Crystal  System  Theory  Result
Si(100)-(2×1):H with one H per dimer atom  reaction pyridine → C5H5N* (in which the surface's Si-Si bond parts), lateral cell area: 1.18 nm²  r2SCAN+rVV10  d_C-Si (new bond, product state) 1.99 angstrom; d_N-Si (new bond, product state) 1.76 angstrom
α-cristobalite SiO2(101) with 4.9 × 10¹⁴ F atoms per cm²  ligand transfer F* + Zn(CH3)2 → CH3* + ZnF(CH3), which hands CH3 to a top Si atom (originally bonded to 3 O and 1 F), lateral cell area of 1.63 nm²  r2SCAN+rVV10  r(C–Si) for the newly formed bond, product 1.83 angstrom